Calculations on the reaction SiH4* + F* → SiH3* + HF* on Si-terminated NbSi2(10-12) precovered with 16.3 F per nm² (1.53 nm² cell) with rev-vdW-DF2 (remark: not checked against measurements; the surface itself rearranges; it may split as it lands; the layer rearranges into a higher form than its reference, and a lower one may exist; the layer has a lower arrangement that the search missed; may include a further rebuilding of the surface) yield a reaction energy (each species adsorbed separately) of 1.35 eV.